Mo(NH)I₃* → Mo(NH)I₂* + I* on the Mo/N-terminated β-Mo₂N(001) surface by optB88-vdW//rev-vdW-DF2 (remark: the same calculation in rev-vdW-DF2 missed its lab check; the program warned about an electronic state) → energy barrier for the surface reaction from the adsorbed initial state 0.01 eV
decomposition of surface-bound Mo(cyclo-CCHCHCHCHCH) to adsorbed Mo and adsorbed cyclo-CCHCHCHCHCH on molybdenum (321) by r²SCAN+rVV10//rev-vdW-DF2 (remark: the same calculation in rev-vdW-DF2 missed its lab check; the barrier may be far too high, as the path may not begin at the reactant's lowest pose) → energy barrier for the surface reaction from the adsorbed initial state 1.46 eV
dissociation step *SiI₂CH₂CHCH₂ → *CH₂CHCH₂ + *SiI₂ on the (100) facet of CoSi terminated by both Co and Si by r²SCAN+rVV10//rev-vdW-DF2 (remark: the same calculation in rev-vdW-DF2 missed its lab check; a pose with a barely broken bond is lower; close to its periodic image, so may depend on the cell's size; the slab's lower magnetic state isn't used) → energy barrier for the surface reaction from the adsorbed initial state 0.75 eV
CH₃NC(CH₃)(O)NCH₃* → Me-amd* + O* on the Ir(111) surface, Me-amd: N,N'-dimethylacetamidinate by r²SCAN+rVV10//rev-vdW-DF2 (remark: the same calculation in rev-vdW-DF2 missed its lab check) → energy barrier for the surface reaction from the adsorbed initial state 0.44 eV